Formula & Space group & Theory & Theoretical energy gap [eV] \\
\hline
KNbTe2 & P31m & r2SCAN+rVV10 & 0.53 \\
AuInSiTe4 & I-4 & DFT-r2SCAN & 0.51 \\